First-principles data

Q: What does r2SCAN meta-GGA give for rhombohedral ordered Cd₀.₅Zn₀.₅Te in R3m, #160 (+2.25% [1-100]/[0001] shear strain)?
A: The avg. NN distance rNN is 2.696 Å, the shortest Te–neighbor distance in the first coordination shell is 2.644 Å and the maximum first-shell bond length around tellurium is 2.827 Å.

Task: estimate the r2SCAN meta-GGA result for hexagonal ordered Cs₀.₅Rb₀.₅YO₂ in P-6m2, #187 (in the unit cell of CsRbLa₂O₄).
Answer: avg. NN distance rNN 2.600 Å and mean distance between the yttrium site and the 6 closest atoms 2.420 Å

Q: What does r2SCAN+D3(BJ) give for trigonal TaWSe₃Te in P3m1, #156 (+4.5% [0001]/[1-100] shear strain)?
A: The avg. NN distance rNN is 2.592 Å, the shortest Ta–neighbor distance in the first coordination shell is 2.560 Å and the maximum first-shell bond length around tantalum is 2.768 Å.

Task: estimate the r2SCAN meta-GGA result for rhombohedral rubidium dibromoiodate in R-3m, #166 (in the unit cell of CsIBr₂).
Answer: avg. NN distance rNN 2.990 Å and mean distance between the rubidium site and the 8 closest atoms 3.829 Å